Calculated properties

crystal  symmetry  case  theory  remark  energy of formation [eV per atom]
MoReS4  Pm  -  PET-OMat-S+D3(BJ) (machine-learned potential)  -  -0.8
monoclinic Ag$_{4}$Au$_{3}$  C2/m, No. 12  -  PET-OMat-S (machine-learned potential)  -  0.0
Mo4WAl  C2/m  -  PET-OMat-S (machine-learned potential)  -  -0.1
monoclinic S$_{2}$Se$_{3}$SiY$_{6}$  C2/m, No. 12  -  DFT-r2SCAN  -  -2.0
Ga5PAs2Sb2  Cm  -  MACE-MPA-0 (machine-learned potential)  -  -0.3
rhombohedral As$_{4}$Rh$_{4}$SeTe$_{3}$  R3, No. 146  -  DFT-HSE06  -  -0.7
orthorhombic At$_{3}$CaCs  Cmcm, No. 63  -  DFT-PBEsol  -  -1.6
monoclinic S$_{10}$Sn$_{2}$Ti$_{2}$V  C2/m, No. 12  freestanding sheet, 1-layer slab  rVV10  -  -0.8
V3Ga2N  P4132  -  mBEEF  doubtful: it includes the strain energy of another functional's geometry  -0.7
monoclinic S$_{3}$SeSi$_{2}$  Cm, No. 8  -  rev-vdW-DF2  doubtful: it includes the strain energy of another functional's geometry  -0.6
orthorhombic Ca$_{2}$MgS$_{2}$Te  Immm, No. 71  -  DFT-PBEsol  -  -1.7
hexagonal Al$_{5}$InN$_{6}$Zr$_{12}$  P$\bar{6}$2m, No. 189  -  DFT-r2SCAN  -  -1.2